{"formula": "cubic Ca₃Cu₄Ga₄", "sg": "I4̄3m", "case": "(100) facet, 11.2 Å film", "xc": "HISS", "remark": "doubtful: it includes the strain energy of another functional's geometry", "surface formation energy [J/m^2]": 1.26}